Computed values

crystal, symmetry, case, functional, remark, result
rhombohedral C3Cd2Ti5, "R-3m, #166", -, "phonons alone in PBEsol, at 300 K", -, 300 K mean free path of conduction electrons 9.7 nm
Sr2Hg4Nb3O10, Cmmm, -, r2SCAN+rVV10, -, "minimum principal-axis plasma energy ħω_p,min 0.13 eV; intermediate-to-maximum principal plasma frequency ratio 0.72; solar-weighted absorptance of a planar surface 64 %; light transmittance τ_v of a layer of thickness 10 nm under daylight illumination 57 %; plasmonic quality factor −ε_1/ε_2 at 633 nm 0.00; reflectivity at 633 nm 38 %"
ZnSiO3, R3c, -, DFT (r2SCAN), without LO-TO splitting, maximum zone-center phonon frequency (no LO-TO splitting) 842 cm^-1
hexagonal BSc2SeSi(11-21), "P6_3/mmc, #194", -, DFT (r2SCAN), -, surface energy 1.30 J/m^2
rhombohedral BaMgO6Te2, "R-3, #148", -, DFT (r2SCAN), -, modulus of rigidity (G) 24 GPa; tensile modulus 63 GPa
tetragonal Mo2Si(103), "I4/mcm, #140", -, DFT (r2SCAN), -, surface energy 2.79 J/m^2
fct CoPt(101), -, -, DFT (r2SCAN), -, surface energy 1.83 J/m^2
rhombohedral Al3Na, "R-3m, #166", -, DFT (r2SCAN), -, total magnetic moment per atom 0.00 μB/atom
Li5Mn4Ga5CrTe15, Cm, -, DFT (r2SCAN), -, heat of formation -0.64 eV atom⁻¹
VO2(B), C2/m, (100) surface, DFT (r2SCAN), -, surface energy 0.82 J/m^2
delafossite CuInO2, R-3m, -, hybrid DFT (HSE06), -, calculated smallest direct gap 2.65 eV; calculated band-gap energy (incl. SOC) 1.70 eV; crystal density 6.37 g/cm^3; decomposition energy (negative if stable) -9 meV/atom
inverse perovskite AuORb3, -, -, DFT (r2SCAN), -, modulus of rigidity (G) 10 GPa; tensile modulus 26 GPa
Ca4TlPb3, R-3m, -, DFT (r2SCAN), -, heat of formation -0.62 eV atom⁻¹
orthorhombic H4LiPd3(021), "Pbam, #55", -, DFT (PBEsol), -, surface energy 0.88 J/m^2
LiSiAsO5, P-1, -, DFT (r2SCAN), -, heat of formation -2.06 eV atom⁻¹
rhombohedral BiSe2Tl, "R-3m, #166", -, HSE06 with spin-orbit coupling, -, "E_inv (HSE06, negative for inverted bands) -0.13 eV; HSE06+SOC band gap 0.13 eV; topological energy gap from the HSE06 hybrid functional 0.13 eV"
α-AlNaO2, "R-3m, #166", temperature: 300, DFT (r2SCAN), -, "r2SCAN Boltzmann-transport lattice thermal conductivity κ_l along the best-conducting direction at 300 K 27.83 W/mK; lattice contribution to the thermal conductivity at 300 K (directional average, single isotope per element, r2SCAN + BTE) 22.99 W/mK; 4ph scattering rate Γ_4ph normalised by the total rate for heat-carrying modes at 300 K (BTE with r2SCAN force constants) 7.0 %; MFP below which phonons contribute 50% of κ_lat at 300 K (r²SCAN, BTE) 14.4 nm; lattice contribution to the thermal conductivity along a at 300 K (Boltzmann transport, r2SCAN functional) 27.83 W/mK; phonon thermal conductivity along b at 300 K from r²SCAN Boltzmann transport calculations 27.83 W/mK"
orthorhombic Ca2GeSnTe4, "Imma, #74", non-spin-polarized, r2SCAN+rVV10, -, calculated smallest direct gap 0.33 eV
triclinic BH2NO, "P1, #1", -, an optimally tuned hybrid (PBE-based), -, calculated band gap indirectness (E_dir − E_g) from the optimally tuned hybrid 0.07 eV; tuned short-range exact-exchange admixture 34.9 %; spread Ω of the Wannier function used in the optimal tuning 1.22 Å²
InGaTe2, R3m, -, DFT (r2SCAN), -, calculated band gap 0.78 eV
Ag2Hg5GeS8, I-4m2, -, r2SCAN+rVV10, -, crystal density 6.58 g/cm^3; decomposition energy (negative if stable) 76 meV/atom; cohesion energy 2.61 eV atom⁻¹
TmBO3, P-62c, -, PBE0, 4f moments left out, total magnetic moment per atom 0.00 μB/atom
pyrite-type MgSe2, -, -, hybrid DFT (HSE06), -, "frequency of the highest optical mode at Γ calculated with the HSE06 hybrid functional, neglecting LO–TO splitting 285 cm^-1; IR intensity of the strongest mode (HSE06) 392 km/mol per formula unit; summed intensity of all IR-active modes per unit volume with the HSE06 hybrid functional 12.16 km/mol per Å³; relative contribution of the most intense peak to the total infrared intensity at the HSE06 level 48 %"
tetragonal BeS5Zn4, "I-4m2, #119", -, hybrid DFT (HSE06), -, calculated smallest direct gap 3.67 eV; crystal density 3.81 g/cm^3; decomposition energy (negative if stable) 27 meV/atom
RuTeSe, P213, -, hybrid DFT (HSE06), -, total magnetic moment per atom 0.00 μB/atom
orthorhombic Ga3InS4, "Pnma, #62", temperature: 300, Boltzmann equation in r2SCAN+rVV10, -, "average κ_L at 300 K (BTE, r2SCAN) 7.44 W/mK; lattice thermal conductivity along the least conductive direction at 300 K (dispersion-corrected r2SCAN) 3.27 W/mK; r2SCAN+rVV10 anisotropy ratio (max/min) of the lattice thermal conductivity at 300 K 4.7; mode-averaged phonon linewidth normalized by frequency at 300 K in r2SCAN with van der Waals corrections 0.8 %; fractional contribution of intermode tunnelling to κ_ph at T = 300 K from the phonon Boltzmann equation in r2SCAN 2.00 %"
RbNbS2, P-6m2, "wavelength: 850, thickness: 1500, diameter: 20, bias: 2, gap: HSE06, bands: hse06", "a photodiode's simulation (drift-diffusion, with HSE06's gap and carriers and r2SCAN+rVV10's spectrum)", -, photodetector bandwidth 5.13 GHz; QE (λ = 850 nm) 100 %; η × f_3dB 5.13 GHz; J_sat 277.5 A/cm²
L21 Ru2SnZr, -, "gap: HSE06, wavelength: 365, period: 100, width: 30, height: 150", an index that was given by hand, "a lower bound, with an index that was given by hand", WGP ER (λ = 365 nm) 67.6 dB
orthorhombic K5Te, "Pmmn, #59", -, DFT (r2SCAN), -, bulk modulus K 5 GPa
monoclinic Ge2O7Y2, "C2/m, #12", -, DFT (r2SCAN), -, modulus of rigidity (G) 50 GPa; tensile modulus 133 GPa
KTlRe2O8, P-1, (101) surface, DFT (r2SCAN), -, surface energy 0.18 J/m^2
orthorhombic Cl3MgNa, "Pnma, #62", -, DD-RSH-CAM, -, calculated band gap 8.53 eV